Computed values

[HSE06] tetragonal GaCuZrGe (P4/nmm, no. 129), neutral antisite Cu on the Zr sublattice, 32-atom cell: density of states within about 0.4 eV of the Fermi level = 0.385 states/eV per atom
[HSE06] L12 Co3V: density of states within about 0.4 eV of the Fermi level = 0.359 states/eV per atom